Fe2V2O7 [#15] by r2SCAN meta-GGA -> average Fe-site bond length (5 nearest neighbors) 1.990 angstrom